formula & space group & theory & remark & ΔH$_{mix}$ relative to BaO (Fm-3m) and BaTe (Fm-3m) [meV/atom] \\
\hline
Ba$_{4}$TeO$_{3}$ & #221 & PBEsol & doubtful: the cell and its end members may not have kept one structure & 531.9 \\
Ba$_{2}$TeO & #123 & r2SCANh & doubtful: it includes the strain energy of another functional's geometry & 572.8 \\